First-principles data

Crystal & Space group & Method & Ce(III) luminescence Stokes shift (est.) [eV] & Estimated bandwidth of each component of the Ce³⁺ emission doublet at 300 K [meV] \\
\hline
BaSiF$_6$ (barium hexafluorosilicate) & R$\bar{3}$m & an estimate of Ce³⁺'s light (r2SCAN+U ΔSCF and a learned potential's force constants) & 0.38 & 239 \\